Simulation summary

* Ge2 Si1 Ti3 Zr3 (P31m), substitutional Sb on the Ge site, 1 in 12: r2SCAN D(E) averaged from about 0.4 eV below to about 0.4 eV above EF 0.627 states/eV per atom
* Bi3 Ga3 Zr10 (P-62m), neutral Ga antisite on the Zr site (next to 3 Bi, 2 Ga and 10 Zr), 32-atom cell: r2SCAN D(E) averaged from about 0.4 eV below to about 0.4 eV above EF 0.627 states/eV per atom
* Ge3 Si3 Ti10 (P-62m): PBEsol D(E) averaged from about 0.4 eV below to about 0.4 eV above EF 0.717 states/eV per atom
* Mo1 Nb2 W1 (F-43m): r2SCAN D(E) averaged from about 0.4 eV below to about 0.4 eV above EF 0.649 states/eV per atom